First-principles data

PET-OMat-S (machine-learned potential) gives Nb<sub>4</sub>W<sub>8</sub>TaMo in Amm2 a volume of 16.8 Å³ per atom.